When the band of the antisymmetric Si-O stretch of O bonded to two Si (the higher in wavenumber of 2 such; one mode per cell) on α-cristobalite SiO2(101) surface with 2.4 trimethylsiloxy and 2.4 OH groups per nm² (1.6 nm² cell) is calculated with GGA-PBEsol (remark: such values missed their lab check in r2SCAN+rVV10; one of several forms of this termination), the harmonic wavenumber is 1109 cm-1.